bare C54-TiSi2(001), O atom (in CH3O; bonded to C, and to Ti of the surface) of reacted SiMe3(OMe) (split into C3H9Si (on Si and Ti) and CH3O (on Ti)), coverage 0.64 per nm²; PBEsol ΔSCF on r2SCAN+rVV10 geometries (remark: its lab check passed, but had no case like this; the thin slab distorts; the surface is metastable, as it has a lower form; other products may be lower); O 1s BE (vs. E_F, one-point calibration to experiment): 531.25 eV
bare monoclinic HfO2(-111), surface O atom (bonded to 3 Hf, and to O of the adsorbate; 0.7 Å below the adsorbate-free surface's top heavy atom) beside adsorbed atomic O, coverage 0.76 per nm²; HSE06 ΔSCF on r2SCAN+rVV10 geometries (remark: its lab check passed, but had no case like this; less sure, as electrons probably drifted into a level that the hole pulls down); O 1s core ionization energy (relative to the vacuum level of the surface with no adsorbate, calibrated using one experimental peak): 537.92 eV; O 1s chemical shift referenced to the substrate's own O 1s line: 2.43 eV
α-cristobalite SiO2(101) with 4.9 NH2 per nm², O atom (bonded to N of the surface) of reacted O3 (split into H2NO (with NH2 from the slab, with no bond to the surface) and O2 (on Si)), coverage 0.61 per nm²; r2SCAN ΔSCF on r2SCAN+rVV10 geometries (remark: its lab check passed, but had no case like this; one of several forms of this termination; the surface is metastable, as it has a lower form; other products may be lower; less sure, as electrons probably drifted into a level that the hole pulls down); O 1s core ionization energy (relative to the vacuum level of the surface with no adsorbate, calibrated using one experimental peak): 537.65 eV; O 1s chemical shift referenced to the substrate's own O 1s line: 1.30 eV; final-state component of the O 1s CLS (referenced to the substrate line): -0.97 eV
hydroxylated (001) face of anatase-phase TiO2 bearing 4.7 terminal OH groups per square nanometer, O atom (bonded to Mo, and to Ti of the surface) of intact adsorbed MoO2Cl2, θ = 0.78 nm⁻²; HSE06 ΔSCF on r2SCAN+rVV10 geometries (remark: its lab check passed, but had no case like this; the real surface's full reconstruction is left out); O 1s core ionization energy (relative to the vacuum level of the surface with no adsorbate, calibrated using one experimental peak): 536.96 eV; O 1s chemical shift referenced to the substrate's own O 1s line: 1.21 eV
hydroxylated (0001) surface of hexagonal La2O3 with 10.0 OH groups per nm², surface O atom (bonded to H and 2 La, and to Ti of the adsorbate; 0.1 Å above the adsorbate-free surface's top heavy atom) beside the adsorbed product of the step O-Ti(NMe2)3* + H2O → O-Ti(NMe2)2(OH)* + HNMe2 (earlier: Ti(NMe2)4 binds at O-H and loses NMe2 as HNMe2), θ = 0.83 nm⁻²; r2SCAN ΔSCF on r2SCAN+rVV10 geometries (remark: its lab check passed, but had no case like this; one of several forms of this termination; the surface is metastable, as it has a lower form; the product may have lower forms; a little less sure, as it converged slowly); O 1s core ionization energy (relative to the vacuum level of the surface with no adsorbate, calibrated using one experimental peak): 534.69 eV
bare (111) surface of cubic bixbyite In2O3, surface O atom (bonded to 2 In, and to Si of the adsorbate; 0.2 Å above the adsorbate-free surface's top heavy atom) beside reacted SiCl4 (split into Cl3Si (on O) and Cl (on In)), θ = 0.56 nm⁻²; HSE06 ΔSCF on r2SCAN+rVV10 geometries (remark: its lab check passed, but had no case like this; other products may be lower); O 1s core ionization energy (relative to the vacuum level of the surface with no adsorbate, calibrated using one experimental peak): 536.79 eV; O 1s chemical shift referenced to the substrate's own O 1s line: 1.88 eV
hydroxylated α-Al2O3(0001), with 15.3 bridging OH per nm², O atom (bonded to C and Al; accepting an H bond from O; one of 3 alike) of intact adsorbed Al(OiPr)3, coverage 0.73 per nm²; PBEsol ΔSCF on r2SCAN+rVV10 geometries (remark: its lab check passed, but had no case like this); O 1s core ionization energy (relative to the vacuum level of the surface with no adsorbate, calibrated using one experimental peak): 535.70 eV; O 1s chemical shift referenced to the substrate's own O 1s line: 1.36 eV
bare wurtzite ZnO(10-10), O atom (in C9H21O3Ti; bonded to C and Ti, and to Zn of the surface; one of 2 alike) of the adsorbed product of the step Ti(OiPr)4 → Ti(OiPr)3* + OiPr*, coverage 0.75 per nm²; PBEsol ΔSCF on r2SCAN+rVV10 geometries (remark: its lab check passed, but had no case like this; the product may have lower forms); O 1s core ionization energy (relative to the vacuum level of the surface with no adsorbate, calibrated using one experimental peak): 536.57 eV; O 1s chemical shift referenced to the substrate's own O 1s line: 0.95 eV
Ge(100)-2×1 surface saturated with H–Ge–Ge–OH dimers, all oriented the same way within a row, surface O atom (bonded to H and Ge, and to In of the adsorbate; 1.1 Å below the adsorbate-free surface's top heavy atom) beside reacted InMe3 (split into C2H6In (on O) and CH3 (on Ge)), θ = 0.78 nm⁻²; PBEsol ΔSCF on r2SCAN+rVV10 geometries (remark: its lab check passed, but had no case like this; other products may be lower); O 1s core ionization energy (relative to the vacuum level of the surface with no adsorbate, calibrated using one experimental peak): 535.59 eV
bare (010) face of beta-Ga2O3, surface O atom (bonded to 3 Ga; level with the adsorbate-free surface's top heavy atom) beside reacted Si2Cl6 (split into Cl4Si2 (on O) and 2 × Cl (on Ga)), θ = 0.73 nm⁻²; PBEsol ΔSCF on r2SCAN+rVV10 geometries (remark: its lab check passed, but had no case like this; the surface is metastable, as it has a lower form; other products may be lower); O 1s core ionization energy (relative to the vacuum level of the surface with no adsorbate, calibrated using one experimental peak): 536.54 eV; O 1s chemical shift referenced to the substrate's own O 1s line: 0.11 eV
amorphous InGaZnO4 bearing 6.9 OH groups per square nanometer, surface O atom (bonded to Ga and In, and to In of the adsorbate; 2.0 Å below the adsorbate-free surface's top heavy atom; one of 2 alike) beside the adsorbed product of the step O-InCl2* + H2O → O-InCl(OH)* + HCl (earlier: InCl3 monomer binds at O-H and loses Cl as HCl), θ = 0.86 nm⁻²; PBEsol ΔSCF on r2SCAN+rVV10 geometries (remark: its lab check passed, but had no case like this; one small patch, and a learned potential made the glass; the surface is metastable, as it has a lower form; the product may have lower forms); O 1s core ionization energy (relative to the vacuum level of the surface with no adsorbate, calibrated using one experimental peak): 535.08 eV; O 1s chemical shift referenced to the substrate's own O 1s line: 0.44 eV
monoclinic ZrO2(010) between TiN(001) electrodes with 5.5 more O per nm², O atom (bonded to 1 Ti at 1.95 Å and 2 Zr at 1.99 to 2.49 Å; 2.8 Å from the defect's centre; 2.0 Å into the monoclinic ZrO2(010) from the electrode's outer plane) at F on N's site (in the electrode's outer plane) in a stack; PBEsol ΔSCF on r2SCAN geometries (remark: atoms' shifts narrowly missed their lab check; one small model of the interface; the oxide's binding energies are probably too high); Fermi-level-referenced O 1s binding energy (calibrated with one measured line): 529.79 eV